With a collision-limit estimate on PBE0-D3(BJ), we obtain for the gas-phase reaction PtCpMe3 → PtCpMe2 + Me (remark: not checked against measurements) a log10 of an upper bound on the high-pressure rate constant in s⁻¹ (200 °C) of -4.6, a log10 of an upper bound on the high-pressure rate constant in s⁻¹ (300 °C) of -0.6 and a log10 of an upper bound on the high-pressure rate constant in s⁻¹ (400 °C) of 2.3.
With a collision-limit estimate on ωB97M(2)//PBE0-D3(BJ), we obtain for the gas-phase reaction AsH2(NCO) → AsH2 + NCO (remark: not checked against measurements) a log10 of an upper bound on the high-pressure rate constant in s⁻¹ (200 °C) of -17.1, a log10 of an upper bound on the high-pressure rate constant in s⁻¹ (300 °C) of -11.0 and a log10 of an upper bound on the high-pressure rate constant in s⁻¹ (400 °C) of -6.8.
Calculations on the gas-phase reaction B(NMe2)2(OH) → B(NMe2)2 + OH with a collision-limit estimate on ωB97M-V//PBE0-D3(BJ) (remark: not checked against measurements) yield a log10 of an upper bound on the high-pressure rate constant in s⁻¹ (200 °C) of -47.1, a log10 of an upper bound on the high-pressure rate constant in s⁻¹ (300 °C) of -35.7 and a log10 of an upper bound on the high-pressure rate constant in s⁻¹ (400 °C) of -27.6.
With a collision-limit estimate on ωB97M-V//PBE0-D3(BJ), we obtain for the gas-phase reaction SnMeF3 → SnMeF2 + F (remark: not checked against measurements) a log10 of an upper bound on the high-pressure rate constant in s⁻¹ (200 °C) of -34.8, a log10 of an upper bound on the high-pressure rate constant in s⁻¹ (300 °C) of -25.6 and a log10 of an upper bound on the high-pressure rate constant in s⁻¹ (400 °C) of -19.2.
With a collision-limit estimate on CCSD(T)//PBE0-D3(BJ), we obtain for the gas-phase reaction CoCl2(NH2Me) → CoCl2 + MeNH2 (remark: not checked against measurements; the program warned about an electronic state) a log10 of an upper bound on the high-pressure rate constant in s⁻¹ (200 °C) of 3.0, a log10 of an upper bound on the high-pressure rate constant in s⁻¹ (300 °C) of 5.4 and a log10 of an upper bound on the high-pressure rate constant in s⁻¹ (400 °C) of 7.0.
With a collision-limit estimate on PBE0-D3(BJ), we obtain for the gas-phase reaction AlCl2(StBu) → AlCl2 + StBu (remark: not checked against measurements) a log10 of an upper bound on the high-pressure rate constant in s⁻¹ (200 °C) of -20.4, a log10 of an upper bound on the high-pressure rate constant in s⁻¹ (300 °C) of -13.4 and a log10 of an upper bound on the high-pressure rate constant in s⁻¹ (400 °C) of -8.5.
Calculations on the gas-phase reaction Al(mmp)3 → Al(mmp)2 + mmp (mmp: 1-methoxy-2-methyl-2-propoxo) with a collision-limit estimate on PBE0-D3(BJ) (remark: not checked against measurements) yield a log10 of an upper bound on the high-pressure rate constant in s⁻¹ (200 °C) of -33.0, a log10 of an upper bound on the high-pressure rate constant in s⁻¹ (300 °C) of -23.5 and a log10 of an upper bound on the high-pressure rate constant in s⁻¹ (400 °C) of -16.8.
With a collision-limit estimate on PBE0-D3(BJ), we obtain for the gas-phase reaction SeHF → SeH + F (remark: not checked against measurements) a log10 of an upper bound on the high-pressure rate constant in s⁻¹ (200 °C) of -19.0, a log10 of an upper bound on the high-pressure rate constant in s⁻¹ (300 °C) of -12.9 and a log10 of an upper bound on the high-pressure rate constant in s⁻¹ (400 °C) of -8.6.
With a collision-limit estimate on CCSD(T)//PBE0-D3(BJ), we obtain for the gas-phase reaction BiMe2(NCO) → BiMe2 + NCO (remark: not checked against measurements) a log10 of an upper bound on the high-pressure rate constant in s⁻¹ (200 °C) of -16.2, a log10 of an upper bound on the high-pressure rate constant in s⁻¹ (300 °C) of -10.2 and a log10 of an upper bound on the high-pressure rate constant in s⁻¹ (400 °C) of -6.0.
Calculations on the gas-phase reaction TaF3 → TaF2 + F with a collision-limit estimate on ωB97M-V//PBE0-D3(BJ) (remark: not checked against measurements; may be wrong, to judge by measurements; a ground state's spin is unsure) yield a log10 of an upper bound on the high-pressure rate constant in s⁻¹ (200 °C) of -52.8, a log10 of an upper bound on the high-pressure rate constant in s⁻¹ (300 °C) of -40.6 and a log10 of an upper bound on the high-pressure rate constant in s⁻¹ (400 °C) of -32.1.
With a collision-limit estimate on CCSD(T)//PBE0-D3(BJ), we obtain for the gas-phase reaction PMe2(NHMe) → PMe2 + NHMe (remark: not checked against measurements) a log10 of an upper bound on the high-pressure rate constant in s⁻¹ (200 °C) of -15.4, a log10 of an upper bound on the high-pressure rate constant in s⁻¹ (300 °C) of -9.4 and a log10 of an upper bound on the high-pressure rate constant in s⁻¹ (400 °C) of -5.2.
Calculations on the gas-phase reaction GeFCl3 → GeFCl2 + Cl with a collision-limit estimate on CCSD(T)//PBE0-D3(BJ) (remark: not checked against measurements) yield a log10 of an upper bound on the high-pressure rate constant in s⁻¹ (200 °C) of -24.3, a log10 of an upper bound on the high-pressure rate constant in s⁻¹ (300 °C) of -17.0 and a log10 of an upper bound on the high-pressure rate constant in s⁻¹ (400 °C) of -11.9.
Calculations on the gas-phase reaction Sn(dmp)2 → Sn(dmp) + dmp (dmp: 3-dimethylaminopropyl) with a collision-limit estimate on r2SCAN-D4//PBE0-D3(BJ) (remark: not checked against measurements) yield a log10 of an upper bound on the high-pressure rate constant in s⁻¹ (200 °C) of -4.9, a log10 of an upper bound on the high-pressure rate constant in s⁻¹ (300 °C) of -0.3 and a log10 of an upper bound on the high-pressure rate constant in s⁻¹ (400 °C) of 3.0.
Calculations on the gas-phase reaction SnH3(iBu) → SnH3 + iBu with a collision-limit estimate on CCSD(T)//PBE0-D3(BJ) (remark: not checked against measurements) yield a log10 of an upper bound on the high-pressure rate constant in s⁻¹ (200 °C) of -11.9, a log10 of an upper bound on the high-pressure rate constant in s⁻¹ (300 °C) of -6.5 and a log10 of an upper bound on the high-pressure rate constant in s⁻¹ (400 °C) of -2.8.
With a collision-limit estimate on PBE0-D3(BJ), we obtain for the gas-phase reaction WCl(NH2)5 → W(NH2)5 + Cl (remark: not checked against measurements) a log10 of an upper bound on the high-pressure rate constant in s⁻¹ (200 °C) of -12.0, a log10 of an upper bound on the high-pressure rate constant in s⁻¹ (300 °C) of -6.8 and a log10 of an upper bound on the high-pressure rate constant in s⁻¹ (400 °C) of -3.2.
Calculations on the gas-phase reaction SePh2 → SePh + Ph with a collision-limit estimate on ωB97M(2)//PBE0-D3(BJ) (remark: not checked against measurements) yield a log10 of an upper bound on the high-pressure rate constant in s⁻¹ (200 °C) of -15.6, a log10 of an upper bound on the high-pressure rate constant in s⁻¹ (300 °C) of -9.5 and a log10 of an upper bound on the high-pressure rate constant in s⁻¹ (400 °C) of -5.2.